DFT results

orthorhombic Sr3Pt4Zn4 (space group Immm) by r2SCAN → DOS(E_F) (with SOC) 0.41 per eV per atom
Ca3IrZn (space group P21/c) by r2SCAN → DOS(E_F) (with SOC) 0.64 per eV per atom, cohesive energy including spin-orbit coupling 3.12 eV atom⁻¹
monoclinic La4GeTeSe2 (space group P2/m) by r2SCAN+rVV10 → DOS(E_F) (with SOC) 0.40 per eV per atom
monoclinic Sc6AuAl3 (space group P2_1/m) by r2SCAN → DOS(E_F) (with SOC) 0.67 per eV per atom